Simulation summary

When the etch step *W + *OH + HF(g) → *W-F + H2O(g) (HF turning OH into H2O; once the site has reacted with 1 HF) on unmodified (001) face of monoclinic-phase WO$_3$ (1.08 nm² cell) is calculated with r²SCAN+rVV10, the r(W–F) for the newly formed bond, product is 1.90 Å.